First-principles data

We ran PET-OMat-S (machine-learned potential) on monoclinic TiHfGeSi3 (space group No. 5) ((010)-plane biaxial strain: -0.8%) and found that its average volume per atom is 15.6 Å³ per atom. We ran PET-OMat-S+D3(BJ) (machine-learned potential) on orthorhombic TiZrO4 (space group No. 31) ((010)-plane biaxial strain: +1.6%) and found that its average volume per atom is 19.4 Å³ per atom. When rhombohedral CrF3 (space group No. 167) (ferromagnetic (0001) sheets with alternating magnetization) is calculated with DFT-PBEsol, the average volume per atom is 11.6 Å³ per atom. We ran DFT-PBE on ScAgC2 (space group P4/nmm) and found that its average volume per atom is 13.0 Å³ per atom.